First-principles data

According to r2SCAN, RbC8 (Fddd) (-1.2% uniaxial strain along [010]) (remark: doubtful) has a D(E) averaged from about 0.4 eV below to about 0.4 eV above E_F of 0.174 states/eV per atom.